First-principles data

compound	symmetry	functional	formation enthalpy [eV/atom]
Cs₃Cu₃P₂	R3̄m	r2SCAN+rVV10	-0.39
ScNi₂Zn₂	C2/m	r2SCAN	-0.34
RbMnPdCl6	Cm	r2SCAN+U+rVV10	-1.33
Sc₃Mg₄In	Immm	r2SCAN	-0.16